First-principles data

## rearranged form of amorphous Al2O3 with F, then modified (O replaced by 2 F: 0.9 per nm²), recoil ejection of AlF from the surface, kick along the outward normal to the group AlF as a whole with ligands that it shared with its neighbours, which has 3 Al-O, 1 Al-F and 1 F-Al bonds to the surface and whose Al lies 3.95 Å below the highest atom, 1.11 nm² cell at 0 K, one trajectory after a recoil of 27.5 eV
r²SCAN molecular dynamics results
remark: a learned potential made the glass
sum of the sphere-projected local magnetic moments on the AlF at 5.09 fs: 0.00 μB
sum of the sphere-projected local magnetic moments on the AlF at 10.61 fs: 0.00 μB
sum of the sphere-projected local magnetic moments on the AlF at 16.87 fs: 0.00 μB
sum of the sphere-projected local magnetic moments on the AlF at 23.86 fs: 0.13 μB
sum of the sphere-projected local magnetic moments on the AlF at 33.2 fs: 0.30 μB
sum of the sphere-projected local magnetic moments on the AlF at 43.93 fs: 0.37 μB